## K3CuC4N4 (space group R3c), neutral C vacancy (3-fold site), 48-atom cell
HSE06 results
calculated energy separation between the highest filled and lowest empty states: 3.092 eV
total spin magnetic moment of the cell: 2 μ_B
largest on-site spin moment: 1.243 μ_B

## tetragonal BaScSi(100) (space group No. 129), slab thickness = 9.5 Å
r2SCAN results
work function: 2.82 eV